{"compound": "gaseous Hf(CF3)(OMe)3", "system": "name: trimethoxo(trifluoromethyl)hafnium", "method": "ωB97M-V//ωB97X-D3(BJ)", "change in the cation's energy on relaxing from the neutral's geometry (the cation is rearranged) [eV]": -1.46}
{"compound": "AlPd", "space_group": "P213", "system": "interstitial palladium", "method": "PBEsol + defect scattering theory", "remark": "not checked against measurements", "residual resistivity in the dilute limit [μΩ cm per at.%]": 23.0}
{"compound": "amorphous SiO2 network averaging 1/6 OH group per Si atom (model stoichiometry Si36O75H6)", "system": "one CH4 molecule, diffusion bottleneck of a single cell, in an Si12O12 ring, centered 2.35 Å from the closest atom of the guest-free glass, closest contact d(H–O) = 2.11 Å", "method": "rev-vdW-DF2 on r²SCAN+rVV10 geometries", "remark": "not checked against measurements; the glass is a bond-switching model", "barrier to permeation (highest point of the easiest path through the glass, relative to the free gas) [eV]": 0.75, "barrier to diffusion (highest point of the easiest path through the glass, relative to the lowest site) [eV]": 1.10}
{"compound": "splitting of adsorbed Al(CH3)2Cl into adsorbed Al(CH3)2 and one chlorine adatom on the Al-terminated (001) face of theta-phase CuAl2 precovered with copper at an areal density of 21.9 atoms/nm²", "system": "lateral cell area: 1.46 nm²", "method": "RPBE//rev-vdW-DF2", "remark": "the layer has a lower arrangement that the search missed; the barrier may be too high, as the path starts above the reactants' lowest state; the surface itself rearranges; counts from the reactant's rearranged layer; the top may be too high, as its layer is in a higher form than the reactant's; the layer is metastable", "energy of the transition state relative to the gas-phase reactant [eV]": 0.59, "energy of the transition state less that on the clean surface, both relative to the gas [eV]": 0.79}